Computed values

Q: What does AM05 give for Sc4Ru3Pd (space group Cmmm)?
A: The N(E) within ~0.2 eV of EF is 0.550 states/eV per atom.

Q: What does DFT (PBEsol) give for Co4AuGa5 (space group P4/mmm)?
A: The N(E) within ~0.2 eV of EF is 0.560 states/eV per atom, the maximum spin magnetic moment on a single atom is 0.000 μB and the spin polarization ratio near the Fermi energy is 17.70 %.

Task: estimate the HSE06 hybrid DFT result for MnNi5 (space group P-62m) (remark: doubtful).
Answer: V/N 11.7 Å^3/atom

Q: What does PBEsol+D3(BJ) give for Hf2NbMo3 (space group R-3m) (+2% (0001) biaxial strain, out-of-plane dimension fixed)?
A: The calculated band gap is 0.00 eV.

Q: What does MACE-MPA-0 (machine-learned potential) give for Sr2GeO2S2 (space group C2/m)?
A: The lowest zone-center optical phonon frequency (negative if imaginary) is -106.7 cm^-1.

Q: What does r2SCAN+rVV10 give for Cd3STe2 (space group Imm2) (-3% (001) biaxial strain, out-of-plane dimension fixed)?
A: The calculated minimum vertical band gap is 1.073 eV.

Task: estimate the MACE-MPA-0 (machine-learned potential) result for InAg2SnBi (space group C2/m).
Answer: V/N 26.3 Å^3/atom

Q: What does r2SCAN meta-GGA give for Ir4Mg3Si (space group I4/mmm)?
A: The N(E) within ~0.2 eV of EF is 0.281 states/eV per atom, the G_VRH is 106.2 GPa, the Hill-averaged Young's modulus is 268.8 GPa, the c11 is 348.7 GPa, the c12 is 121.0 GPa and the c13 is 122.3 GPa.

Task: estimate the BLYP result for Re2Co3Zn (space group P-3m1) (remark: doubtful: it includes the strain energy of another functional's geometry).
Answer: formation energy 0.18 eV atom⁻¹

Task: estimate the r2SCAN meta-GGA result for NiNb2O6 (space group Cmmm) (remark: not the ground state).
Answer: volumetric mass density 5.564 g cm⁻³, mean nearest-neighbour distance 1.948 Å, a 6.579 Å, b-axis length 6.663 Å, c-axis lattice parameter 9.272 Å and average Nb-site bond length (6 nearest neighbors) 1.994 Å

Task: estimate the r2SCAN meta-GGA result for Pb4SSe2Te (space group Cccm) (remark: doubtful).
Answer: orientationally averaged effective hole mass (harmonic average) 0.125 mₑ

Q: What does revPBE0 give for BaScAuTe3 (space group Cmcm) (-0.8% biaxial strain in the (001) plane)?
A: The calculated minimum vertical band gap is 1.792 eV.